With RPBE//r2SCAN+rVV10, we obtain for the reaction O-H* + AlMe2(OiPr) → O-AlMe(OiPr)* + CH4 (first ligand exchange) on α-cristobalite SiO2(101) with 4.9 single Si-OH groups per nm² (surface cell area 1.63 nm²) (remark: not checked against measurements) an adsorption energy of the reactant before it reacts (negative values mean binding) of -0.42 eV, an overall reaction energy, from separated reactants to separated products of -2.16 eV, an E_rxn with the gaseous product still adsorbed, relative to the separated reactants of -2.05 eV and a desorption energy E_des (gaseous product) of -0.11 eV. With HSE06-D3(BJ)//r2SCAN+rVV10, we obtain for the etch step (*Si)2(*SiH)SiF + HF(g) → (*Si)2SiF2 + *SiH2 (HF breaking the Si-Si dimer bond; doped with As; As in place of a subsurface Si, two bonds from the site) on dimerized Si(100)-(2×1) with one terminal Si-H bond per dimer atom (1.18 nm² supercell) (remark: not checked against measurements; a state is metallic, and so sensitive to the k-mesh; its electronic state is in doubt) a ΔE_ads prior to reaction (< 0 when bound) of -0.33 eV.